Simulation summary

Within RPBE//rev-vdW-DF2, the reaction Ir(EtCp)(chd)* → Ir(cyclo[C(CHCH3)CHCHCHCH])(chd)* + H* on Ir(111) precovered with 5.0 O per nm² (1.61 nm² cell, chd: 1,3-cyclohexadiene) (remark: any barrier to entering the layer is left out) is found to have a transition-state energy referenced to the vapour-phase reactant of 1.36 eV.